Sc3TiSn2N2 in P3m1 by BEEF-vdW → mean density of states in a window of roughly ±0.2 eV centred on EF 0.421 states/eV per atom
W3Hg in Pm-3n, at the lattice parameters of Ta3Hg by r²SCAN → mean density of states in a window of roughly ±0.2 eV centred on EF 0.383 states/eV per atom
Ta2AlC MAX phase in P63/mmc, -2.4% biaxial strain in the (10-10) plane by HSE → mean density of states in a window of roughly ±0.2 eV centred on EF 0.269 states/eV per atom, strain energy Es 21.48 meV/atom, mean in-plane normal stress in the tension-positive convention -10.65 GPa
ordered In0.8Ga0.2Sb in R3m by r²SCAN → mean density of states in a window of roughly ±0.2 eV centred on EF 0.031 states/eV per atom